Calculations on ZnCd$_{4}$Se$_{2}$Te$_{3}$ (Cm, No. 8) with r²SCAN yield a heat of formation of -0.62 eV/atom.
With PET-OMat-S (machine-learned potential), we obtain for AgVS$_{2}$ (R3m, No. 160) a heat of formation of -0.51 eV/atom.
With r²SCAN+D3(BJ), we obtain for SnPt$_{3}$S$_{8}$ (C2/m, No. 12) (remark: doubtful: the reference from which the result counts may be unsound) a heat of formation of -0.54 eV/atom.
Calculations on Hf4RuN4 (I4/m) with BEEF-vdW yield a heat of formation of -1.26 eV/atom.
With HSE06, we obtain for Fe$_{4}$CoSe$_{8}$ (C2/m, No. 12) (remark: doubtful: it includes the strain energy of another functional's geometry) a heat of formation of -0.29 eV/atom.
Calculations on RuCu3Ga5 (I-4m2) with r²SCAN yield a heat of formation of 0.02 eV/atom.
Calculations on TaTiPtAl$_{3}$ (P$\bar{3}$m1, No. 164) (62% unlike-species pairs, P$\bar{3}$m1 ordering) with r²SCAN yield a heat of formation of -0.72 eV/atom.
Calculations on Co$_{2}$Pt$_{2}$Ni$_{3}$Al$_{7}$ (P4/mmm, No. 123) with r²SCAN+rVV10 yield a heat of formation of -0.71 eV/atom.
With r²SCAN, we obtain for Ca4Ir2NiPtN4 (Fmmm) a heat of formation of -0.80 eV/atom.
With LDA, we obtain for Ti$_{2}$PdS$_{6}$ (P$\bar{1}$, No. 2) (remark: doubtful: it includes the strain energy of another functional's geometry) a heat of formation of -1.03 eV/atom.
With optPBE-vdW, we obtain for KBiSTe (R3m, No. 160) a heat of formation of -0.80 eV/atom.
With HSE06+D3(BJ), we obtain for 6R-TaS$_{2}$ (remark: doubtful: it includes the strain energy of another functional's geometry) a heat of formation of -1.24 eV/atom. As measured, TaS2 (hexagonal) has a formation enthalpy of -354 kJ/mol (298 K).
With HSE06, we obtain for Fe$_{3}$Cu (Cmcm, No. 63) (remark: doubtful: it includes the strain energy of another functional's geometry) a heat of formation of 0.17 eV/atom.
Calculations on C4S6 (P21/c) with HSE06+D3(BJ) (remark: doubtful: it includes the strain energy of another functional's geometry) yield a heat of formation of 0.24 eV/atom.
Calculations on Pd$_{2}$AuBi$_{4}$ (R$\bar{3}$m, No. 166) with LAK (remark: doubtful: it includes the strain energy of another functional's geometry) yield a heat of formation of -0.02 eV/atom.
Calculations on InAlAs$_{2}$ (P3m1, No. 156) with LDA yield a heat of formation of -0.31 eV/atom.